Calculated properties

formula & system & method & remark & E$_B$(Ru 3d5/2) − E$_B$(substrate Ru 3d5/2) [eV] & Ru 3d5/2 CLS in the initial-state approximation, relative to the substrate peak [eV] & relaxation contribution to the Ru 3d5/2 chemical shift with respect to the substrate peak [eV] \\
\hline
bare RuAl(110) & surface Ru atom (bonded to 6 Al and 4 Ru, and to O and C of the adsorbate; 0.1 Å above the adsorbate-free surface's top heavy atom; one of 3 alike) beside intact adsorbed tricarbonyl(1,3-cyclohexadiene)ruthenium, coverage 1.00 per nm² & r²SCAN ΔSCF on r²SCAN+rVV10 geometries & its lab check passed, but had no case like this & 0.28 & 0.34 & -0.06 \\